Calculated properties

[r2SCAN] amorphous InGaZnO4, O atom (bonded to 1 In, 1 Ga and 1 Zn; 2.75 Å from the defect) at an O vacancy holding one H (charge +1; as H on metal; the missing O was bonded to 3 In and 1 Zn; nearest metals Zn at 1.9 Å, In at 2.0 Å, In at 2.4 Å, In at 2.4 Å and Ga at 3.5 Å) (remark: not checked against measurements; a learned potential made the glass; without the cell's charged background, about 0.2 eV higher per unit of positive charge; with the core hole its sign may differ): initial-state O 1s core-level shift (CLS) from the mean O binding energy in the defect-free film = 0.23 eV, initial-state O 1s core-level shift (CLS) from the same atom's binding energy in the pristine structure = 0.30 eV